Computed values

beta-Nb2C, (10-10)-oriented surface, 10.9 Å slab | PBEsol | surface energy σ 3.29 J/m2
LaZnNiGe2 (space group I-4m2, No. 119), (100)-oriented surface, 6.2 Å slab | PBEsol | surface energy σ 1.38 J/m2
SrInAlGe2 (space group P3m1, No. 156), (11-20)-oriented surface, 8.7 Å slab | HSE12s (remark: doubtful: it includes the strain energy of another functional's geometry) | surface energy σ 0.67 J/m2
IrRhZnAl (space group F-43m, No. 216), (110)-oriented surface, 8.4 Å slab | OFR2 (remark: doubtful: it includes the strain energy of another functional's geometry) | surface energy σ 2.20 J/m2